| Compound | Symmetry | Case | Functional | Remark | Result |
|---|---|---|---|---|---|
| single O-for-Co substitution 4.3 Å under the mixed Co–Si termination of CoSi(100) | - | O does not stay on-site when relaxed | rev-vdW-DF2 | - | signed vertical distance of O above the clean slab's top atoms -4.91 Å; off-center displacement of O 1.11 Å; d_min(O–Si) 1.75 Å; d_min(O–Co) 1.97 Å; O Bader charge -1.55 e; Δr_max (host atoms) 0.20 Å |
| wurtzite AlN co-doped with Ca (16.7% of cation sites) and Si (16.7% of cation sites) | - | (0001) film, in-plane biaxial strain 0%, a single quasi-random Al32Ca8Si8N48 configuration | DFT-r2SCAN | not checked against measurements | static dielectric tensor component ε_11 = ε_22 at constant strain (3 ∥ c) 9.14; ε_33^S (static) 11.26 |
| the gas-phase dissociation AlMe(OiPr)⁻ → Al(OiPr) + CH3⁻ | - | - | ωB97M-V//ωB97X-D3(BJ) | not checked against measurements | reaction energy for dissociation at 0 K 2.39 eV |
| clean NiAl(110) | - | surface Al atom (bonded to 6 Ni and 3 Al, and to 2 O of the adsorbate; 0.1 Å above the adsorbate-free surface's top heavy atom) beside reacted H2O2 (split into 2 × OH (on Al and Ni)), surface concentration Γ = 1.08 nm⁻² | PBEsol ΔSCF on r²SCAN+rVV10 geometries | its lab check passed, but had no case like this; other products may be lower | Al 2p3/2 binding energy shift relative to the substrate peak 1.11 eV |
| CoSi2 | Fm-3m | free-standing 0.75 nm thick (110) film, 4 atomic layers, with 5 N atoms/nm² adsorbed in an ordered layer on the top face | DFT-r2SCAN | - | N height above the topmost atom of the film 0.80 Å; smallest N adatom–Si nearest-neighbour separation 1.65 Å |
| a-GeO2 | - | reaction Ge-O + H2O → Ge-OH + H-O of one molecule with one Ge-O bond, attack at the Ge of one GeO4 unit, 1.75 Å bond taken as typical, leaving O shared by 2 Ge with a bridging angle of 122° | rev-vdW-DF2 on r²SCAN+rVV10 geometries | barely checked against measurements; a learned potential made the glass; probably about 0.2 eV too low, to judge by coupled cluster on molecules; the attacked bond doesn't fully break | E_TS (vs. free gas + empty glass) 0.93 eV |
| gaseous TeO2⁻ | - | doublet, anion of: tellurium dioxide | ωB97X-D3(BJ) | - | zero-point vibrational energy (ZPVE) 0.118 eV |
| the gas-phase reaction MoOCl4 + SiH(OSiH3)3 → MoH(OSi(OSiH3)3)Cl4 | - | second reactant: a molecular model of a hydride; surface modeled: silica | transition-state theory with Eckart tunneling on ωB97M-V//ωB97X-D3(BJ) | not checked against measurements | decadic logarithm of the reaction rate constant in cm³ per molecule per second at 100 °C in the high-pressure limit -28.5; decadic logarithm of the reaction rate constant in cm³ per molecule per second at 200 °C in the high-pressure limit -25.9; decadic logarithm of the reaction rate constant in cm³ per molecule per second at 300 °C in the high-pressure limit -24.2; decadic logarithm of the reaction rate constant in cm³ per molecule per second at 400 °C in the high-pressure limit -22.9 |
| amorphous In-Ga-Zn-O (In:Ga:Zn = 1:1:2) | - | Zn atom (neighbours O at 1.87, 1.90 and 1.93 Å; nearest metal Ga at 2.86 Å; 1.94 Å from the defect) at an O vacancy (charge +1; the missing O was bonded to 2 In and 2 Zn; nearest metals Zn at 1.9 Å, In at 2.0 Å, In at 2.5 Å, Zn at 3.0 Å and Ga at 3.4 Å) | LAK on r²SCAN geometries | a learned potential made the glass; this form is never the stable one in HSE06 | atomic s spin population ρ_s in the PAW sphere 0.004 electrons; p spin population ρ_p inside the atom's PAW sphere 0.023 electrons; d contribution to the atomic spin moment inside the PAW sphere 0.016 electrons |
| BN | F-43m | interstitial As, charge -1, no free-carrier scattering, 1e20 defects/cm³ | PBEsol (partly with r²SCAN force constants) + T-matrix and Boltzmann transport | the same calculation in r2SCAN missed its lab check on dopants that give free carriers; the defect's scattering is probably a little low; from a small supercell, whose images affect the defect strongly | κ_lat at 300 K with boundary scattering (L = 20 nm) 48.9 W/m·K; κ_lat at 300 K with boundary scattering (L = 100 nm) 99.6 W/m·K; κ_lat at 300 K with boundary scattering (L = 1000 nm) 155 W/m·K |
| amorphous In-Ga-Zn-O (In:Ga:Zn = 4:1:1) | - | O atom (of a hydroxyl; neighbours In at 2.12 Å (which has 5 O), In at 2.21 Å (6 O), Zn at 2.36 Å (5 O); H at 0.984 Å; 0.98 Å from the defect) at interstitial H (charge +1; as a hydroxyl; nearest metals Ga at 2.5 Å, In at 2.5 Å, In at 2.5 Å, Zn at 2.7 Å and In at 3.3 Å) | HSE06 ΔSCF on r²SCAN geometries | a learned potential made the glass; without the cell's charged background, about 0.2 eV higher per unit of positive charge | E_B(O 1s) − ⟨E_B(O 1s, defect-free film)⟩ 1.78 eV |
| wurtzite AlN co-doped with Mg (8.33% of cation sites) and Zr (8.33% of cation sites) | - | cell and ions relaxed to zero stress, one Al40Mg4Zr4N48 SQS cell, single ferroelectric domain | r²SCAN+rVV10 | not checked against measurements | piezoelectric tensor element e33 1.92 C/m²; piezoelectric tensor element e31 -0.67 C/m²; piezoelectric tensor element e15 -0.33 C/m²; effective piezoelectric stress coefficient e31,f of a clamped film -1.40 C/m² |